{"formula": "amorphous Ge₃₈As₁₉Se₄₃", "xc": "r2SCAN+rVV10", "remark": "a learned potential made the glass", "harmonic phonon specific heat at 100 K [J/g·K]": 0.223, "harmonic phonon specific heat at 150 K [J/g·K]": 0.270, "harmonic phonon specific heat at 200 K [J/g·K]": 0.293, "harmonic phonon specific heat at 250 K [J/g·K]": 0.305, "harmonic phonon specific heat at 300 K [J/g·K]": 0.312, "harmonic phonon specific heat at 400 K [J/g·K]": 0.319}